DFT results

| Formula | Theory | Remark | Transition-state Mo–Cl bond length for the bond being broken [Å] | TS imaginary mode frequency with a frozen slab (absolute value) [cm-1] | net adsorbate charge at the transition state from Bader analysis [e] | Zero-point energy correction to the forward activation energy [eV] |
|---|---|---|---|---|---|---|
| the reaction MoO2Cl* → MoO2* + Cl* on Mo(110) | rev-vdW-DF2 | the saddle is mainly another motion than the bond's breaking | 2.37 | 66 | -1.93 | 0.00 |